{"formula": "4H-silicon carbide", "case": "complex formed by a B dopant on a C site and a Mg dopant on a Si site, at the hexagonal Si site and the quasi-cubic C site, total magnetic moment 2 μB (charge +1) and 1 μB (charge 0), metastable state of charge +1", "xc": "r2SCAN", "remark": "one charge is never the lowest (negative U); such values missed their lab check", "free-to-bound emission linewidth at 0 K (electron capture in charge state +1) [eV]": 0.31}
{"formula": "reaction Rh(EtCp)(chd)* → Rh(cyclo[CH2CHCHCHCHCH])(EtCp)* + H* on Rh(111) precovered with 1.3 (EtCp) per nm²", "case": "1.57 nm² cell, chd: 1,3-cyclohexadiene", "xc": "harmonic transition-state theory on r2SCAN+rVV10//rev-vdW-DF2", "remark": "the same calculation in rev-vdW-DF2 missed its lab check on clean surfaces' barriers; the slab's lower magnetic state isn't used; may be too fast, as any rise to the separated fragments isn't counted", "log₁₀ of the forward rate constant k_f (s⁻¹) at 200 °C": 5.7, "log₁₀ of the forward rate constant k_f (s⁻¹) at 300 °C": 6.9, "log₁₀ of the forward rate constant k_f (s⁻¹) at 400 °C": 7.7}
{"formula": "otherwise uncovered (110) surface of GaSb", "case": "reaction H* + H* → H2(g) (recombinative desorption) at two top atoms that face each other across a trough (Ga-H and Sb-H), surface supercell of 1.58 nm²", "xc": "RPBE//r2SCAN+rVV10", "remark": "not checked against measurements", "reaction energy ΔE_r to the isolated products [eV]": -0.63, "reaction energy with products still adsorbed [eV]": -0.57, "desorption energy of the gaseous product [eV]": -0.06}
{"formula": "hydroxylated m-HfO2(-111) surface (OH coverage: 2.3 nm⁻² terminal, 2.3 nm⁻² bridging)", "case": "band of the bend of OH bonded to two Hf (the lower in wavenumber of 2 such; 2 modes per cell) at the reacting site before the step O-H* + Si2Cl6 → O-Si(SiCl3)Cl2* + HCl (SiCl3 = trichlorosilyl), simulation cell of 1.3 nm²", "xc": "r2SCAN+rVV10", "remark": "not checked against measurements", "IR intensity per cell with the field normal to the surface [km/mol]": 58}
{"formula": "C-type yttrium(III) oxide", "case": "Fe dopant on an Y site, Y sublattice position coordinated by 6 O atoms, mean separation 2.28 Å, total spin magnetization 5 μB (charge state 0), 4 μB (charge state -1)", "xc": "HSE06", "remark": "such values missed their lab check", "free-to-bound emission linewidth at 0 K (electron capture in charge state 0) [eV]": 0.61}
{"formula": "the reaction SiH2Cl2* → SiHCl2* + H* on Si-terminated NiSi2(111) precovered with 5.2 CH2CHCH2 per nm²", "case": "1.15 nm² cell", "xc": "RPBE//rev-vdW-DF2", "remark": "not checked against measurements; the surface itself rearranges; the layer has a lower arrangement that the search missed; the search may have missed a lower arrangement of the layer", "reaction energy relative to isolated adsorbed species, without coadsorbate interactions [eV]": 0.91}
{"formula": "reaction Al(CH3CH(CH2)CH3)3* → Al(CH3CH(CH2)CH3)2* + CH3CH(CH2)CH3* on Al/Sc-terminated Al3Sc(111) precovered with 2.0 acac per nm²", "case": "2.03 nm² cell, acac: acetylacetonate", "xc": "rev-vdW-DF2", "remark": "the layer rearranges into a higher form than its reference, and a lower one may exist", "Al-C bond length in the transition state (breaking bond) [Å]": 2.63, "rigid-slab imaginary frequency at the first-order saddle point, given as a positive number [cm^-1]": 118, "net QTAIM charge on the adsorbate in the transition state [e]": -0.86, "zero-point energy correction to the forward activation energy [eV]": -0.02}
{"formula": "amorphous Ga-Zn oxide (Ga:Zn = 2:1)", "case": "Zn atom (bonded to 4 O; 3.87 Å from the defect) at interstitial H (charge +1; as a hydroxyl; nearest metals Ga at 2.4 Å, Zn at 2.5 Å, Ga at 2.5 Å, Ga at 2.6 Å and Zn at 3.3 Å)", "xc": "HSE06 on r2SCAN geometries", "remark": "such values missed their lab check; a learned potential made the glass", "QCC C_Q for Zn-67 [MHz]": 18.4}
{"formula": "HfZrO4", "sg": "Pc", "case": "Ga on Hf's site next to Ta on Hf's site, polar orthorhombic phase, Hf and Zr in alternate (001) planes, charge -1, spin 1/2, about C1 symmetry, nucleus: Ga with 6 O at 1.94 to 2.24 Å, part of the defect, 3.69 Å from the atom with the most spin", "xc": "r2SCAN on HSE06 geometries", "⁶⁹Ga nuclear quadrupole coupling eQV_zz/h [MHz]": 8.63, "net spin within the atom's Voronoi cell [electrons]": 0.001}
{"formula": "an O vacancy near the interface of amorphous ZrO2 on amorphous Al2O3", "case": "1.9 Å into the amorphous Al2O3 from interface 1, at a site bonded to 3 Al", "xc": "HISS", "remark": "one site in one model; one charge is only metastable; includes a wider rearrangement of the stack; not converged with the cell's size; a lower structure may be missing; the same calculation in HSE06 missed its lab check", "trap energy E_T − E_V for the +2/+1 transition, with respect to the a-ZrO2 valence band [eV]": 6.90}
{"formula": "amorphous phase of In-Ga-Zn-O with 1:4:1 cation stoichiometry", "case": "Zn atom (bonded to 4 O; 2.76 Å from the defect) at an O vacancy (charge 0; the missing O was bonded to 3 Ga; nearest metals Ga at 2.2 Å, Ga at 2.3 Å, Ga at 2.3 Å, Zn at 2.8 Å and Ga at 3.1 Å)", "xc": "r2SCAN", "remark": "not checked against measurements; a learned potential made the glass; includes a lasting rearrangement of the glass; with the core hole its sign may differ", "Zn 1s XPS binding energy shift (initial-state approximation) referenced to the mean of all Zn sites in the defect-free film [eV]": 0.01, "initial-state chemical shift of the Zn 1s XPS binding energy from the same atom's defect-free value [eV]": 0.23}
{"formula": "elementary step CH3CH2OH* → CH3CHOH* + H* on Ir(111) precovered with 1.9 cyclopentadienyl groups per nm²", "case": "A = 1.61 nm²", "xc": "harmonic transition-state theory on RPBE//rev-vdW-DF2", "remark": "the layer has a lower arrangement that the search missed; the reactant is unbound in this method, so this means little", "log₁₀ of the forward rate constant k_f (s⁻¹) at 200 °C": 6.8, "log₁₀ of the forward rate constant k_f (s⁻¹) at 300 °C": 7.8, "log₁₀ of the forward rate constant k_f (s⁻¹) at 400 °C": 8.6}